Calculated properties

Calculations on Y4Bi2AsSe (P2/m) with r²SCAN+rVV10 yield a ρλ figure of merit along the worst transport axis of 30.5 ×10⁻¹⁶ Ω m².